At the HSE06 (relaxed in HSE06) level, interstitial H in amorphous In-Si oxide (In:Si = 5:1) (155-atom sample no. 1) (remark: a learned potential made the glass; not checked against measurements; the RPA puts such levels lower in energy) shows a (+1/-1) transition level below the conduction band minimum (most stable site for each charge state, hydride only for charge -1) of -0.88 eV and an Ec − E(+1/-1), lowest-energy site for each charge state of -0.63 eV.
According to DD-PBE0, O at an interstitial site in amorphous Ga-Zn oxide (Ga:Zn = 1:2 at. ratio) (site stable as a peroxide at charge 0, O coordinated by Ga (1.94 Å) and Ga (1.94 Å), its partner O by Zn (2.05 Å) and Zn (2.06 Å)) (remark: a learned potential made the glass; not checked against measurements, and a related check on crystals missed; a single hole may be bound too weakly; one site in one model) has an acceptor level (0/−) below Ec of 1.73 eV and an acceptor level (0/−) above Ev of 2.28 eV.
According to HSE06 (relaxed in HSE06), low-density a-InGaZnO4 (5.53 g/cm³) with interstitial O (site whose relaxed q = 0 state is a peroxy group, bonds in Å: first O to Ga 1.87 and Zn 1.95, second O to Zn 1.96 and 2.19) (remark: a learned potential made the glass; not checked against measurements, and a related check on crystals missed; one site in one model; the glass itself moved as HSE06 relaxed it) has a double acceptor level (−/2−) below Ec of 1.52 eV and a double acceptor level (−/2−) above Ev of 1.26 eV.
At the HSE06 (relaxed in HSE06) level, H at an interstitial site in amorphous In-W oxide (In:W = 5:1 at. ratio) (average over sites) (remark: a learned potential made the glass; not checked against measurements; the RPA puts such levels lower in energy; single trapped electrons weren't searched, and may be lower in hybrids) shows a transition level (+/−) below Ec of -0.32 eV, a (+1/-1) charge transition level below the conduction band minimum, after any downhill hop in each charge state of -0.30 eV and a thermodynamic transition level (+1/-1) below EC (only the hydride considered at q = -1) of -0.72 eV.
According to HSE06 (relaxed in HSE06), O at an interstitial site in amorphous In-Ga oxide (In:Ga = 1:2 at. ratio) (at a site where it relaxes in charge state 0 to a peroxide ion, with O–Ga bonds of 1.91 and 1.94 Å on one O and 1.99 and 2.03 Å on the other) (remark: a learned potential made the glass; not checked against measurements, and a related check on crystals missed; one site in one model; includes a lasting rearrangement of the glass) has an acceptor level (0/−) below Ec of 0.75 eV.
At the hybrid DFT (HSE06) level, nitrogen incorporated in place of oxygen in an amorphous In-Ga-O network (In-to-Ga ratio of 1 to 5) (mean across 6 sites, local environment of the replaced O: 1 × In + 2 × Ga) (remark: a learned potential made the glass; not checked against measurements, and a related check on crystals missed; a single hole may be bound too weakly) shows a donor level (+/0) below Ec of 1.39 eV, an acceptor level (0/−) below Ec of 1.11 eV, a donor level (+/0) above Ev of 1.69 eV and an acceptor level (0/−) above Ev of 1.98 eV.
At the hybrid DFT (HSE06) level, B substituting for Li (B_{Li}) in ferroelectric TaLiO3 (remark: the host's gap is unsure) shows a transition level (2+/0) below Ec of 0.46 eV.